[optB88-vdW on rev-vdW-DF2 geometries] clean ruthenium (0001) surface, ordered monolayer of the phosphonic acid C10H6F17O3P (R-PO(OH)2 → RPO3* + H2, R = 1H,1H,2H,2H-perfluorodecyl), 2.65 molecules per nm², 1 per cell (remark: not checked against measurements; noisy by about 0.05 eV): bare-surface work function Φ0 = 5.33 eV
[LAK on r2SCAN geometries] a-InGaZnO4 at a low density of 5.53 g/cm³, O atom (neighbours Ga at 1.88 Å (which has 4 O), Zn at 2.00 Å (4 O), In at 2.15 Å (6 O); 3.93 Å from the defect) at an O vacancy holding two H (charge 0; as two H on metals; the missing O was bonded to 1 Ga and 2 Zn; nearest metals Zn at 1.7 Å, Ga at 2.2 Å, Zn at 2.6 Å, Zn at 3.3 Å and Ga at 3.7 Å) (remark: such values missed their lab check; a learned potential made the glass; includes a lasting rearrangement of the glass; the sign means little, as η is near 1): C_Q (e²qQ/h) of ¹⁷O = 3.09 MHz, quadrupolar asymmetry parameter ηQ = 0.90
[r2SCAN on r2SCAN+rVV10 geometries] β-Si3N4(0001) (6.0 NH2/nm², 6.0 NH/nm²), intact adsorbed Br2, coverage 0.67 per nm²: vacuum level (VL) shift due to the adsorbate, referenced to the adsorbate-free surface = 0.85 eV
[rev-vdW-DF2] atomic O coadsorbed with 5.3 preadsorbed Br atoms per nm² on Mo(110), 1.12 nm² cell: shortest O–Mo bond length between adsorbate and surface = 2.01 angstrom
[ωB97M-V//ωB97X-D3(BJ)] gas-phase dissociative electron attachment e⁻ + Sn(hmds) → Sn + hmds⁻, hmds: bis(trimethylsilyl)amido (remark: not checked against measurements; an atom's spin-orbit lowering may be too small): reaction threshold energy from thermochemistry at 0 K = 0.61 eV
[r2SCAN+rVV10] short-circuited Al(111)/wurtzite Al0.67Sc0.33N(0001)/Al(111) capacitor, 8 cation planes thick, ordered alloy with zigzag chains of the rarer cation, fcc Al strained to fit the film, abrupt single-domain model, with 2/3 N added for each outermost cation at its top interface, polarized toward the top interface, at the interface that the polarization points toward (remark: not checked against measurements; an electrode reconstructed): areal density of N(film)–Al(electrode) contacts = 21.7 per nm², d_min(N_film–Al_electrode) = 1.88 angstrom, mean interfacial bond length between film N and electrode Al = 1.88 angstrom, areal density of Sc(film)–Al(electrode) contacts = 3.6 per nm², d_min(Sc_film–Al_electrode) = 3.19 angstrom, mean interfacial bond length between film Sc and electrode Al = 3.19 angstrom
[rev-vdW-DF2] Al(C2H5)3 adsorbed on Al-terminated θ-CuAl2(001) precovered with 2.2 dmap per nm², 1.83 nm² cell, dmap: 1-dimethylamino-2-propoxide (remark: this method missed its lab check on clean surfaces; the surface itself rearranges; it may split as it lands): adsorption energy (negative values indicate binding) = -1.06 eV
[B3LYP-D4/C-PCM with no outer waters] aqueous [Fe(C6H5O7)(H2O)3], octahedral, sextet, ligand bound by 1 alcohol O and 2 carboxyl O, protonated at carboxyl O; ligand, in any protonation state: citrate: highest vibrational wavenumber in the harmonic approximation = 3820 cm-1
[LC-ωPBE-D3(BJ)/SMD//B3LYP-D4 with no outer waters] aqueous conversion of [FeCl(OH)(H2O)4] (octahedral, quintet) to [FeCl(OH)(H2O)2] (tetrahedral, quintet), balanced by liquid water (remark: not checked against measurements): ΔG° at 25 °C = -20.9 kJ mol⁻¹
[r2SCAN+rVV10] BuSH adsorbed on amorphous SiO2 with 4.1 Si-CH3 per nm², coverage 0.69 per nm², intact (remark: not checked against measurements; one small patch, and a learned potential made the glass): E_ads (negative for stable adsorption) = -0.58 eV
[RPBE//rev-vdW-DF2] Al(N(CH3)2)3 adsorbed on a (100)-oriented, aluminum-terminated RuAl substrate (remark: the same calculation in rev-vdW-DF2 missed its lab check): adsorption energy (negative values indicate binding) = -1.15 eV, formation energy ΔEf with respect to solid aluminum and gaseous CH4, NH3 and H2 = 5.31 eV
[r²SCAN] cubic titanium(III) nitride (Fm-3m, cubic), in compression along [111], other stresses relaxed: ΔV/V0 at a compressive strain of 0.8% = -0.4 %, ΔV/V0 at a compressive strain of 2% = -1.0 %, ΔV/V0 at a compressive strain of 4% = -2.0 %, ΔV/V0 at a compressive strain of 6% = -2.8 %, ΔV/V0 at a compressive strain of 8% = -3.7 %, ΔV/V0 at a compressive strain of 10% = -4.7 %